Calculated properties

## the aqueous cleavage of the B-O bond of [B(OH)F2-OSiH3]⁻ (a cluster model of borosilicate glass) by HF with H3O⁺, 3 further explicit waters, etchant at 1 mol/L, its parts already together, dissociative path
r²SCAN-D4/SMD//B3LYP-D4 results
remark: this method missed its lab check; the change with temperature is unreliable
log10 of the reaction rate per bond in 1/s from the Eyring equation at 80 °C with the preassociated etchant complex at 1 M: 5.3